Computed values

1. BiMn2O5 in Pbam, temperature: 300: r2SCAN+U (remark: without scattering by spins) lattice thermal conductivity in its best direction at 300 K by the Boltzmann equation in r2SCAN+U 5.90 W/(m K), mean lattice thermal conductivity with one isotope of each element at 300 K by the Boltzmann equation in r2SCAN+U 5.46 W/(m K), lattice thermal conductivity along a at 300 K by the Boltzmann equation in r2SCAN+U 4.56 W/(m K), lattice thermal conductivity along b at 300 K by the Boltzmann equation in r2SCAN+U 5.90 W/(m K), lattice thermal conductivity along c at 300 K by the Boltzmann equation in r2SCAN+U 5.84 W/(m K)
2. Ca3Ga4O9 in Cmm2: DFT-r2SCAN magnetic moment 0.00 μB/atom